Calculated properties

Compound; Symmetry; Functional; ρ [g/cm3]; Energy above the convex hull of competing phases [meV per atom]; Crystal binding energy relative to isolated atoms [eV per atom]; Density of states at the Fermi level [per eV per atom]
cubic Ga4As3N; P-43m, No. 215; r2SCAN meta-GGA; 5.54; 221; 3.38; 0.05